DFT results

| Crystal | Symmetry | Case | Theory | Remark | avg. 1NN radial relaxation around the defect (+ outward, − inward) [Å] | Largest displacement of a host atom [Å] |
|---|---|---|---|---|---|---|
| RbTl3I4 | Cmmm | neutral Tl-on-Rb antisite, 32-atom cell | GGA-PBEsol | - | -0.090 | 0.100 |
| ordered W0.25Mo1.75N | Pmm2, orthorhombic | neutral vacancy on the Mo sublattice (V_Mo) (site 4 of 7), simulation box of 24 atoms | r²SCAN | - | -0.047 | 0.110 |
| Mg3Pb4S7 | R-3m | neutral S vacancy (site 4 of 4), 42-atom cell | r²SCAN | - | 0.292 | 0.348 |
| Al12Mo2NbTi | I4/mmm, tetragonal | neutral vacancy on the Al sublattice (V_Al) (next to 8 Al and 4 Mo), simulation box of 32 atoms | r²SCAN | - | -0.032 | 0.088 |
| AlAuHf | P63/mmc, hexagonal | neutral vacancy on the Hf sublattice (V_Hf), simulation box of 36 atoms | r²SCAN | doubtful: the cell's symmetry or starting geometry may have kept it from a lower structure | -0.121 | 0.455 |
| ordered Hf0.5Ti0.5Ni2 | F-43m, cubic | neutral Hf on the Ti site (Hf_Ti), simulation box of 24 atoms | r²SCAN | - | 0.023 | 0.067 |
| Pt3HfY2Si4 | P-4m2, tetragonal | neutral vacancy on the Y sublattice (V_Y), simulation box of 30 atoms | r²SCAN | - | -0.003 | 0.113 |
| ZnRh2Hf | Fm-3m, cubic | neutral vacancy on the Zn sublattice (V_Zn), simulation box of 32 atoms | r²SCAN | - | -0.002 | 0.026 |